DFT results

With r²SCAN, we obtain for interfacial diffusion of S at the Cu(111)/TaN(0001) coincidence interface with N-terminated WC-type TaN (matched at 4:3 surface cells, rotated by 30°, TaN strained by -0.6% and -0.6%) (remark: this method missed its lab check; an idealized interface) a segregation energy, E_seg, with respect to the most stable bulk site in Cu (negative for attraction) of -0.05 eV. Calculations on the dissociation of adsorbed N2H4 into 2 adsorbed NH2 on Mo(110) with 4.5 preadsorbed N(CH3)2 per nm² (1.12 nm² cell) with r²SCAN+rVV10//rev-vdW-DF2 (remark: the same calculation in rev-vdW-DF2 missed its lab check on clean surfaces' barriers; the barrier may be too high, as the path starts above the reactants' lowest state; the layer rearranges into a higher form than its reference, and a lower one may exist; any barrier to entering the layer is left out) yield an apparent activation energy relative to the gas-phase reactant of 0.13 eV. With r²SCAN+rVV10, we obtain for initially bare GaN(10-10), after replacing 2 N by 3 O at 1.0 places per nm² (0.99 nm² cell) an average Bader charge on added O atoms coordinated to 3 Ga of -1.33 e and a mean bonded O-Ga interatomic distance, added O attached to 3 Ga of 1.898 angstrom. Calculations on H diffusion along the Σ7 (321)[-111] symmetric tilt grain boundary in fcc Ir with r²SCAN (remark: this method missed its lab check) yield a H interstitial migration barrier along [-111] of 0.21 eV and a H interstitial migration barrier along [1-45] of 0.40 eV. With PBEsol at r²SCAN's lattice, we obtain for a defect pair of Ca at the Zr position and N at the O position (Ca_Zr–N_O) in monoclinic zirconium oxide (P2_1/c) (charge +3, at a 3-fold site of O, C1 symmetry, local vibrational mode: the 3rd highest of 3) (remark: its lab check passed, but had no case like this; the structure may be metastable in r2SCAN) a harmonic wavenumber ν̃ of 866 1/cm. Calculations on nitrogen substituting for oxygen near the interface of amorphous HfO2 on amorphous SiO2 (0.7 Å into the amorphous HfO2 from interface 1, at a site bonded to 1 Hf + 1 Si) with HSE (remark: one site in one model) yield a total spin moment in charge state 0 of 1 μ_B, a N–Si bond length, the shortest bond of the N atom, in charge state 0 of 1.721 angstrom, an IAO charge of the N atom, charge state 0 of -0.77 e and a highest Hirshfeld atomic spin density, on N, q = 0 of 0.75 μ_B. Calculations on N on O's site in amorphous In-Ga-Zn oxide (In:Ga:Zn = 1:4:1) (at an O site originally bonded to Ga at 1.85 Å, Ga at 1.91 Å, Ga at 2.01 Å) with r²SCAN (remark: a learned potential made the glass; not checked against measurements, and a related check on crystals missed; a single hole may be bound too weakly; one site in one model; includes a lasting rearrangement of the glass) yield a (0/-) acceptor level below the conduction band of 0.71 eV and a (0/-) acceptor level above the valence band of 0.85 eV. With r²SCAN on HSE06 geometries, we obtain for a defect pair of Al at the Si position and Sn at the Si position (Al_Si–Sn_Si) in alpha-quartz silicon(IV) oxide (P3_221) (charge 0, spin 1/2, about C1 symmetry, nucleus: O with 1 Si at 1.61 Å and 1 Al at 1.71 Å, 2.52 Å from the atom with the most spin) (remark: HSE06, which gave the structure, may spread the hole too far) a nuclear quadrupole coupling constant of ¹⁷O of 3.44 MHz and a spin density integrated over the atom's Voronoi cell of 0.218 electrons.